Simulation summary

Task: estimate the PBEsol result for Mn4Pd8MgInBi2 (C2/m, no. 12).
Answer: density of states N(E) averaged over approximately EF ± 0.4 eV 0.455 states/eV per atom, spin polarization near EF -18.55 %, maximum atom-resolved spin moment 4.030 μB and E_mix (ref. Mn2Pd4InBi and Mn2Pd4MgBi, both R-3m) -1.231 meV atom⁻¹

Task: estimate the r2SCAN+SOC result for lithium at a substitutional site in 2H-Ag (6.25% Li-doped).
Answer: density of states N(E) averaged over approximately EF ± 0.4 eV 0.277 states/eV per atom

Task: estimate the HSE06+D3(BJ) result for chlorine at the selenium position (site 2 of 4) in Hf2ZrSnSe8 (P2/m, no. 10) (1/16 substitution).
Answer: density of states N(E) averaged over approximately EF ± 0.4 eV 0.103 states/eV per atom

Q: What does r2SCAN+rVV10 give for Cu2GeS2Se (Imm2, no. 44)?
A: The density of states N(E) averaged over approximately EF ± 0.4 eV is 0.079 states/eV per atom.

Q: What does r2SCAN give for copper at the palladium position in Na2PdNiO4 (P2/m, no. 10) (16.7% Cu-doped)?
A: The density of states N(E) averaged over approximately EF ± 0.4 eV is 0.166 states/eV per atom, the spin polarization near EF is 32.96 %, the net magnetic moment of the simulation cell (spin only) is 12.93 μB and the maximum atom-resolved spin moment is 1.607 μB.

Q: What does r2SCAN give for tellurium at the phosphorus position (next to 1 Si) in ZrSiP2 (P1, no. 1) (1/14 substitution)?
A: The density of states N(E) averaged over approximately EF ± 0.4 eV is 0.216 states/eV per atom.

Q: What does HISS give for Ag3CuZn12 (P4/mmm)?
A: The density of states N(E) averaged over approximately EF ± 0.4 eV is 0.224 states/eV per atom.

Task: estimate the HSE06 result for Ta4V5WC5 (P3m1, no. 156).
Answer: density of states N(E) averaged over approximately EF ± 0.4 eV 0.300 states/eV per atom

Task: estimate the HSE06 result for gallium at the boron position in AlB2-type ScB2 (1/16 substitution).
Answer: density of states N(E) averaged over approximately EF ± 0.4 eV 0.236 states/eV per atom

Q: What does r2SCAN give for palladium at the nickel position in Fe6Co3PtNi2 (P4/mmm, no. 123) (25% Pd-doped)?
A: The density of states N(E) averaged over approximately EF ± 0.4 eV is 0.627 states/eV per atom, the spin polarization near EF is -58.92 %, the net magnetic moment of the simulation cell (spin only) is 48.85 μB and the maximum atom-resolved spin moment is 3.049 μB.

Task: estimate the r2SCAN+rVV10 result for Ti5CuSb2 (C2/c, no. 15).
Answer: density of states N(E) averaged over approximately EF ± 0.4 eV 1.051 states/eV per atom

Q: What does HSE06 give for a neutral iridium-on-lanthanum antisite defect in LaIrGe2Si (I4mm, no. 107) (simulation box of 25 atoms)?
A: The density of states N(E) averaged over approximately EF ± 0.4 eV is 0.257 states/eV per atom.

Q: What does HSE06 give for PtCo3Al4 (Im-3m, no. 229)?
A: The density of states N(E) averaged over approximately EF ± 0.4 eV is 0.229 states/eV per atom, the spin polarization near EF is -1.24 % and the maximum atom-resolved spin moment is 1.348 μB.

Task: estimate the optB88-vdW result for a neutral native indium interstitial in IrIn2 (Fm-3m, no. 225) (simulation box of 24 atoms).
Answer: density of states N(E) averaged over approximately EF ± 0.4 eV 0.419 states/eV per atom

Task: estimate the r2SCAN+SOC result for UNi4Zn (F-43m, no. 216).
Answer: density of states N(E) averaged over approximately EF ± 0.4 eV 1.207 states/eV per atom

Task: estimate the N12 result for NiPtTe10 (C2/m, no. 12).
Answer: density of states N(E) averaged over approximately EF ± 0.4 eV 0.436 states/eV per atom

Q: What does LDA give for SrCaIr2In8 (Pmm2, no. 25)?
A: The density of states N(E) averaged over approximately EF ± 0.4 eV is 0.267 states/eV per atom and the E_mix (ref. SrIrIn4 and CaIrIn4, both Pmma) is 1.394 meV atom⁻¹.

Task: estimate the PBEsol result for AgIn4 (I4/mmm) (remark: doubtful).
Answer: density of states N(E) averaged over approximately EF ± 0.4 eV 0.399 states/eV per atom

Q: What does r2SCAN give for magnesium at the tin position (next to 10 Nb and 2 Ta) in Ta2Nb10Sn3As (Pmmm, no. 47) (1/6 substitution)?
A: The density of states N(E) averaged over approximately EF ± 0.4 eV is 0.978 states/eV per atom.

Q: What does HSE06 give for indium at the germanium position in BaNiGe (Pnma, no. 62) (1/8 substitution)?
A: The density of states N(E) averaged over approximately EF ± 0.4 eV is 0.425 states/eV per atom.

Task: estimate the HSE06 result for Ga substituting for Al (6-fold site) in Cu2Al3 (P-3m1) (1 in 18).
Answer: density of states N(E) averaged over approximately EF ± 0.4 eV 0.217 states/eV per atom

Q: What does LDA give for a neutral scandium-on-palladium antisite defect in ScPdAuZn (F-43m, no. 216) (simulation box of 32 atoms)?
A: The density of states N(E) averaged over approximately EF ± 0.4 eV is 0.588 states/eV per atom.

Task: estimate the LDA result for Pd substituting for Pt (site 1 of 2) in Pt4Au3 (R-3m) (25% Pd).
Answer: density of states N(E) averaged over approximately EF ± 0.4 eV 1.021 states/eV per atom

Q: What does rMS-RPBEl give for germanium at the gallium position in MoMnFeGa (F-43m, no. 216) (1/8 substitution)?
A: The density of states N(E) averaged over approximately EF ± 0.4 eV is 0.298 states/eV per atom.